Computed values

Compound & Space group & System & Functional & Frequency ω at which the normalized cumulative κL reaches 50% [cm^-1] & Frequency ω at which the normalized cumulative κL reaches 90% [cm^-1] \\
\hline
Al₃AsTe₃ & Cm & temp. 600 K & r2SCAN+rVV10 & 51 & 97 \\
Cs2LiAl3F12 & R-3m & at 300 K & DFT (r2SCAN) & 129 & 528 \\
Pd₂In₂O₇ & Fd3̄m & temp. 600 K & DFT (r2SCAN) & 56 & 195 \\
MnZrTe3 & P21/m & at 300 K & r2SCAN+rVV10 & 35 & 108 \\
CoFeS₂ & Aem2 & temp. 300 K & r2SCAN+rVV10 & 53 & 112 \\
Ba₂MnHfO₆ & Fm3̄m & temp. 600 K & r2SCAN+U & 68 & 279 \\
LiInRh₄O₈ & F4̄3m & temp. 600 K & DFT (r2SCAN) & 71 & 207 \\
Sr₂HfSnO₆ & P2₁/c & temp. 600 K & DFT (r2SCAN) & 68 & 312 \\
InGeS₃ & P3̄1m & temp. 600 K & r2SCAN+rVV10 & 39 & 102 \\
TiCr₅Ga₂ & P4̄m2 & temp. 600 K & DFT (r2SCAN) & 111 & 206 \\
BiAlTeO6 & P-31c & at 600 K & DFT (r2SCAN) & 69 & 355 \\
LaAlTeO₆ & P3̄1c & temp. 300 K & DFT (r2SCAN) & 69 & 206 \\